With transition-state theory on r²SCAN+rVV10 (no better than guessing on published processes), we obtain for the initial uptake of MoOF4 after the inhibitor bis(dimethylamino)dimethylsilane (100 Pa; a full layer wherever it stays) on bare Mo(110) versus amorphous Si3N4 with 4.3 NH2 and 4.3 NH per nm² (precursor at 10 Pa) (remark: this method missed its lab check on sticking probabilities; first steps on ideal surfaces, not a film's selectivity; one patch of a glass that a learned potential made; the slab has a lower form; this approach missed its lab check on selectivity; uptake on Mo(110) is rough) a base-10 logarithm of the uptake rate on Mo(110) relative to Si₃N₄ at 250 °C of 0.0, a base-10 logarithm of the uptake rate on Mo(110) relative to Si₃N₄ at 400 °C of 0.0 and a base-10 logarithm of the uptake rate on Mo(110) relative to Si₃N₄ at 550 °C of 0.1.